{"compound": "monoclinic (P21/c) HfO2 with Si on 12.5% of the cation sites, with the dopants filling adjacent cation planes in turn, normal to the polar phase's b axis", "system": "stress-free, Hf28Si4O64 cell", "method": "HSE06 on r²SCAN+rVV10 geometries", "remark": "not checked against measurements; the monoclinic phase is strongly distorted", "calculated band gap (counting any defect levels) [eV]": 5.75}
{"compound": "tetragonal (P42/nmc) ZrO2 with Sc on 18.8% of the cation sites and compensating vacancies on 4.69% of the O sites", "system": "stress-free, one quasi-random Zr26Sc6O61 cell", "method": "HSE06", "remark": "not checked against measurements", "calculated band gap (counting any defect levels) [eV]": 5.56}
{"compound": "polar orthorhombic HfO2 (space group Pca2₁)", "system": "(111)-oriented film under 0% epitaxial (biaxial) strain, coherent switching in which polar and spacer layers interchange", "method": "HSE06 on r²SCAN+rVV10 geometries", "remark": "another path to the same state is lower", "calculated band gap (at the transition state) [eV]": 6.55}
{"compound": "parallel-aligned PtS2 homobilayer with AbC/AbC registry", "system": "stacking listed bottom to top, anions in uppercase", "method": "rev-vdW-DF2", "remark": "not checked against measurements", "calculated band gap [eV]": 0.84}
{"compound": "180° domain wall on the (21-30) plane in wurtzite AlP", "system": "IDB* with kinks 2.5 u.c. apart, migration step = shift of the existing kinks, -3% biaxial strain ⊥ c", "method": "r²SCAN+rVV10", "remark": "not checked against measurements; small changes of the gap are unreliable", "calculated band gap (of a single domain, on the supercell's k-mesh) [eV]": 2.13, "calculated band gap (with the walls, on the supercell's k-mesh) [eV]": 2.18, "valence band edge relative to a single domain's [eV]": -0.03, "conduction band edge relative to a single domain's [eV]": 0.01}
{"compound": "w-BeO:Mg with Mg at 50% of cation sites", "system": "zero external stress, random alloy modelled by one Be24Mg24O48 SQS", "method": "HSE06", "remark": "this method missed its lab check", "calculated band gap (counting any defect levels) [eV]": 6.18}
{"compound": "zinc-blende Al0.75Sc0.25N co-doped with 2.08% Zn on the cation sublattice and 2.08% O on the anion sublattice", "system": "zero external stress, random alloy modelled by one Al35Sc12ZnN47O SQS", "method": "GGA-PBEsol", "remark": "the same calculation in HSE06 missed its lab check", "calculated band gap (counting any defect levels) [eV]": 2.72}
{"compound": "polar orthorhombic (Pca21) HfO2 with Mg on 3.12% of the cation sites and compensating vacancies on 1.56% of the O sites", "system": "clamped to the polar phase's (111) plane at -1% biaxial strain, in its own lowest orientation, one quasi-random Hf31MgO63 cell", "method": "GGA-PBEsol", "remark": "not checked against measurements", "calculated band gap (counting any defect levels) [eV]": 3.78}
{"compound": "180° domain wall on the (21-30) plane in wurtzite CdSe", "system": "IDB* wall with one kink per 2.5 unit cells, moving by kink propagation", "method": "HSE06 on r²SCAN+rVV10 geometries", "remark": "not checked against measurements; small changes of the gap are unreliable", "calculated band gap (of a single domain, on the supercell's k-mesh) [eV]": 1.53, "calculated band gap (with the walls, on the supercell's k-mesh) [eV]": 1.56, "valence band edge relative to a single domain's [eV]": 0.00, "conduction band edge relative to a single domain's [eV]": 0.03}
{"compound": "TiO2:Sc,Mo (rutile, 2 Sc_Ti + 1 Mo_Ti in 8 f.u.)", "system": "lowest-energy config. found, stress = 0, s.g. Imm2", "method": "DD-PBE0 on r²SCAN+rVV10 geometries", "remark": "not checked against measurements", "calculated band gap [eV]": 3.36}
{"compound": "rutile-type TiO2 with 1 Al and 1 V substituted on the Ti sublattice per 16-formula-unit cell", "system": "lowest-energy configuration in the search, zero-stress geometry, symmetry Cm", "method": "r²SCAN+rVV10", "remark": "not checked against measurements", "calculated band gap [eV]": 1.89}
{"compound": "polar orthorhombic (Pca21) ZrO2 with Al on 3.12% of the cation sites, Y on 3.12% of the cation sites and compensating vacancies on 1.56% of the O sites", "system": "stress-free, one quasi-random Zr30AlYO63 cell, uniform polarization reversal with the polar and spacer layers swapping roles", "method": "HSE06 on r²SCAN+rVV10 geometries", "calculated band gap (at the transition state) [eV]": 5.30}